Computed values

The point defect V_Zn^{×} (site 3 of 3) in Zn3CdMg3O7 (Cm) (28-atom supercell) was studied in r2SCAN+rVV10, where its net spin magnetisation per cell equals 2 Bohr magnetons and its maximum spin magnetic moment on a single atom equals 0.526 Bohr magnetons.

Within r2SCAN, In2Ga7BN10 (P1) is found to have an average bond length from B to its 4 closest atoms of 1.659 Å.

The point defect C_O (6-fold site) in Cu2SrO3 (Cmmm) (dopant: C, 16.7%) was studied in OFR2, where its density of states N(E) averaged over approximately E_F ± 0.4 eV equals 0.487 states/eV per atom.

The (110) surface of TiAu3Zn2 (P4/mmm) (10.8 Å film) was studied in SCAN+rVV10, where its density of states N(E) averaged over approximately E_F ± 0.2 eV equals 0.476 states/eV per atom and its maximum spin magnetic moment on a single atom equals 1.068 Bohr magnetons.

Within PBEsol, Al2Ag2SSe3 (100) (C2) (5.4 Å thick layer) is found to have an E_vac − E_VBM of 6.08 eV.

Mn6ZnGeN2 (P4/mmm) was studied in r2SCAN+rVV10, where its density of states N(E) averaged over approximately E_F ± 0.4 eV equals 0.524 states/eV per atom, its spin polarisation near the Fermi level equals -52.43 % and its maximum spin magnetic moment on a single atom equals 3.268 Bohr magnetons.

Ag substituting for Sn in SnTiNb2S8 (C2) (1 in 4) was studied in rVV10, where its substitution energy E_sub equals 0.86 eV.

Within r2SCAN, NiRuMo (010) (P21/m) (10.6 Å thick layer) is found to have an E_surf of 2.64 J m-2.